DFT results

When a single germanium impurity atom in tetragonal diplatinum silicide [I4/mmm, No. 139] is calculated with r2SCAN meta-GGA (remark: it replaces Si; with a chemical potential of -1.88 eV for the replaced atom), the E_sol relative to the pure solute element is -0.81 eV.